ωB97M-V/SMD//B3LYP-D4 run on oxidation of the Ge–H bond in the SiGe cluster model GeH(SiH3)2–H by H2O2 in aqueous solution, 3 further explicit waters, etchant at 1 mol/L, one-step oxidation (remark: this method missed its lab check; B3LYP-D4 and ωB97M-V disagree, so the saddle may be misplaced; probably too high, as this functional overestimates saddles with a long O-O bond; ωB97M-V's barriers for Ge and SiGe are far above those from measured etch rates) finished: ΔG‡ component at 25 °C from the electronic energy in vacuum = 90.0 kJ mol⁻¹, continuum solvation correction ΔΔG_solv to the free-energy barrier at 25 °C = 33.8 kJ mol⁻¹, ΔZPVE term in ΔG‡ (25 °C) = -7.2 kJ mol⁻¹, thermal contribution to the activation enthalpy (excluding zero-point energy) at 25 °C = 1.8 kJ mol⁻¹, entropic barrier −TΔS‡ at 25 °C = 45.3 kJ mol⁻¹
ωB97M-V/SMD//B3LYP-D4 run on aqueous oxidation of the Si-Si bond of SiH3-SiH3 (a cluster model of silicon) by H2SO5, 3 further explicit waters, etchant at 1 mol/L, its parts already together, one-step oxidation (remark: this method missed its lab check) finished: ΔG‡ component at 25 °C from the electronic energy in vacuum = 70.5 kJ mol⁻¹, continuum solvation correction ΔΔG_solv to the free-energy barrier at 25 °C = 23.7 kJ mol⁻¹, ΔZPVE term in ΔG‡ (25 °C) = -2.3 kJ mol⁻¹, thermal contribution to the activation enthalpy (excluding zero-point energy) at 25 °C = 2.4 kJ mol⁻¹, entropic barrier −TΔS‡ at 25 °C = 41.8 kJ mol⁻¹
ωB97M-V/SMD//B3LYP-D4 run on reaction in which Cl2 in water oxidizes the indium–phosphorus bond of the InP model cluster In(OH)2(H2O)-PH2, 3 further explicit waters, etchant at 1 mol/L, multistep oxidation (remark: this method missed its lab check; rough, as its top isn't a saddle; the metal has fewer neighbors than in many solids, so may react far more easily than its film; the metal may hold too few waters; ωB97M-V's barriers on metals are below measured ones) finished: ΔG‡ component at 25 °C from the electronic energy in vacuum = -142.5 kJ mol⁻¹, continuum solvation correction ΔΔG_solv to the free-energy barrier at 25 °C = 78.5 kJ mol⁻¹, ΔZPVE term in ΔG‡ (25 °C) = 11.9 kJ mol⁻¹, thermal contribution to the activation enthalpy (excluding zero-point energy) at 25 °C = -4.9 kJ mol⁻¹, entropic barrier −TΔS‡ at 25 °C = 64.8 kJ mol⁻¹
ωB97M-V/SMD//B3LYP-D4 run on splitting of the silicon model compound Si(SiH3)F2-SiH3 at the Si-Si bond by HF in water, 1 further explicit water, etchant at 1 mol/L, direct path with no adduct (remark: this method missed its lab check) finished: ΔG‡ component at 25 °C from the electronic energy in vacuum = 162.3 kJ mol⁻¹, continuum solvation correction ΔΔG_solv to the free-energy barrier at 25 °C = -96.2 kJ mol⁻¹, ΔZPVE term in ΔG‡ (25 °C) = 5.7 kJ mol⁻¹, thermal contribution to the activation enthalpy (excluding zero-point energy) at 25 °C = 0.9 kJ mol⁻¹, entropic barrier −TΔS‡ at 25 °C = 41.3 kJ mol⁻¹